{"formula": "Ta(NH3)Cl adsorbed on (10-11)-oriented ε-TaN terminated by nitrogen atoms", "xc": "rev-vdW-DF2", "remark": "some starts fell apart, so it may be short-lived", "shortest bond from adsorbate Ta to surface N [Å]": 2.03, "shortest bond from adsorbate Ta to surface Ta [Å]": 2.84, "Ta-Cl bond length within the adsorbate [Å]": 2.35, "Ta-N bond length within the adsorbate [Å]": 2.30, "longest N-H bond length within the adsorbate [Å]": 1.03}